r2SCAN run on amorphous In₂O₃, O atom (bonded to 3 In; 3.33 Å from the defect) at an O vacancy holding one H (charge +1; as H on metal; the missing O was bonded to 4 In; nearest metals In at 2.0 Å, In at 2.5 Å, In at 2.6 Å, In at 3.0 Å and In at 3.7 Å) (remark: such values missed their lab check; a learned potential made the glass) finished: ¹⁷O quadrupolar coupling constant C_Q = 5.92 MHz, EFG tensor asymmetry = 0.26
CCSD(T)//ωB97X-D3(BJ) run on electron-impact fragmentation of AlCl₃(NH₃) gas into the cation AlCl₂(NH₃)⁺ and the atomic anion Cl⁻ (remark: not checked against measurements) finished: thermochemical reaction threshold ΔE(0 K) = 7.95 eV